First-principles data

We ran PBEsol ΔSCF on r2SCAN+rVV10 geometries on a surface Cu atom (bonded to 9 Cu, and to O of the adsorbate; level with the adsorbate-free surface's top heavy atom) beside reacted MoOCl4 (split into Cl3MoO (on Cu) and Cl (on Cu)) on clean Cu(111) (areal coverage of 1.14 per square nanometer) (remark: its lab check passed, but had no case like this; other products may be lower) and found that its Cu 2p3/2 core-level binding energy relative to E_F (calibrated against one experimental peak) is 932.68 eV and its Cu 2p3/2 binding energy shift relative to the substrate peak is -0.13 eV.